Simulation summary

* tetragonal V4Zn (I4/mmm, tetragonal): r²SCAN enthalpy of formation 0.0 eV per atom
* monoclinic CsGeVI6 (C2, monoclinic): r2SCAN+U+rVV10 enthalpy of formation -0.7 eV per atom
* rhombohedral Pb3CdSe4 (R-3m, rhombohedral): r2SCAN+rVV10 enthalpy of formation -0.7 eV per atom
* tetragonal Nb3Cu (P4/nmm, tetragonal): r²SCAN enthalpy of formation 0.0 eV per atom
* tetragonal Ni3InAl2 (P4/mmm, tetragonal): r²SCAN enthalpy of formation -0.5 eV per atom
* Ca5La (P-62m): r²SCAN enthalpy of formation 0.0 eV per atom
* triclinic KFeAs2O7 (P-1, triclinic): r2SCAN+U enthalpy of formation -1.7 eV per atom
* Y2Pt3GaAl4 (P-4m2): r²SCAN enthalpy of formation -1.1 eV per atom
* tetragonal Ti2TaBi (P4/mmm, tetragonal): r²SCAN enthalpy of formation -0.1 eV per atom
* sulvanite-type Cu3VTe4: r2SCAN+rVV10 enthalpy of formation -0.3 eV per atom
* tetragonal Cu7Ag3 (P4/mmm, tetragonal): r²SCAN enthalpy of formation 0.1 eV per atom
* carlinite (Tl2S): r2SCAN+rVV10 enthalpy of formation -0.4 eV per atom [measured: Tl2S (R-3): formation enthalpy = -97.1 kJ/mol (298 K)]
* orthorhombic ThBrCl3 (Cmcm, orthorhombic): r2SCAN+rVV10 enthalpy of formation -2.3 eV per atom
* hexagonal YPd2Cu3 (P6/mmm, hexagonal): r²SCAN enthalpy of formation -0.5 eV per atom
* CeRhGe3 (I4mm): r²SCAN enthalpy of formation -0.8 eV per atom
* orthorhombic BaNiSn3 (Pmn2_1, orthorhombic): r²SCAN enthalpy of formation -0.4 eV per atom
* tetragonal Sc2Pt2Bi (P4/mbm, tetragonal): r²SCAN enthalpy of formation -1.1 eV per atom
* orthorhombic Ba4Au3Ga (Pmm2, orthorhombic): r²SCAN enthalpy of formation -0.7 eV per atom
* hexagonal La3AgAl3Sn2 (P-62m, hexagonal): r²SCAN enthalpy of formation -0.6 eV per atom
* KAlP (C2/m): r²SCAN enthalpy of formation -0.6 eV per atom
* LaScS2 (R-3m): r²SCAN enthalpy of formation -2.2 eV per atom
* Ba5Ag2AuO (Cmc21): r²SCAN enthalpy of formation -0.9 eV per atom
* monoclinic Na2Ag2HgCl6 (C2/m, monoclinic): r2SCAN+rVV10 enthalpy of formation -1.2 eV per atom
* triclinic KAmHP3O10 (P-1, triclinic): r²SCAN enthalpy of formation -2.5 eV per atom